formula, symmetry, system, method, remark, result
WP2, #12, under +2.25% shear between [010] and [100], HSE06, -, density of states within about 0.2 eV of the Fermi level 0.178 states/eV per atom
Ir3Sn4, #166, -, MACE-MPA-0 (machine-learned potential), -, volume 21 Å³/atom
Hf2InSi2, #71, -, PET-OMat-S (machine-learned potential), without LO-TO splitting, highest zone-center phonon 442 cm-1
Rb2Al2BiAsH2, #6, [010] axis strained uniaxially by -2.4%, TASK, -, calculated smallest direct gap 2.704 eV
Hf3Rh2PtAl3, #189, -, LDA, -, density of states within about 0.2 eV of the Fermi level 0.486 states/eV per atom
BaLi4GeSi2, #123, -, PBEsol, -, density of states within about 0.2 eV of the Fermi level 0.522 states/eV per atom; shear modulus (Hill average) 16.02 GPa; Young's modulus (Hill average) 40.93 GPa; elastic constant C11 57.66 GPa; elastic constant C12 24.28 GPa; elastic constant C13 18.61 GPa
LuPt2Al, #225, -, HSE12s, -, volume 17 Å³/atom
Mn3Cr3Ge2, #155, -, RPA@r²SCAN, -, formation energy -0.1 eV/atom
CdMoF6, #148, -0.8% equibiaxial strain in (0001), r²SCAN+rVV10, -, "largest spin moment on one atom 1.276 μB; energy relative to the unstrained cell 0.201 meV/atom; mean in-plane stress, positive in tension -0.314 GPa"
Pt3O4, #223, [001] axis strained uniaxially by -1%, PBEsol, -, volume 12 Å³/atom
Mg2Cd3S2Te3, #160, in the unit cell of Mg2Zn3S2Te3, PBEsol, -, hole mass (harmonic mean over directions) 0.292 m_e
GeSe, P63/mmc, -1.2% biaxial strain in the (10-10) plane, LDA, -, "density of states within about 0.2 eV of the Fermi level 0.247 states/eV per atom; mean Fermi velocity 5.180 10⁵ m/s; energy relative to the unstrained cell 2.189 meV/atom; mean in-plane stress, positive in tension -1.419 GPa"